Simulation summary

Within RPBE, Au (space group Fm-3m, no. 225) (fully relaxed (001)[100] shear deformation) (remark: so low a stress is rough, and there may be a later peak) is found to have a shear stress (true) at 1.4% applied shear strain of 0.30 GPa, a shear stress (true) at 3.5% applied shear strain of 0.66 GPa, a shear stress (true) at 5.2% applied shear strain of 0.83 GPa, a shear stress (true) at 6.1% applied shear strain of 0.86 GPa, a shear stress (true) at 7% applied shear strain of 0.85 GPa and a shear stress (true) at 10.5% applied shear strain of 0.69 GPa.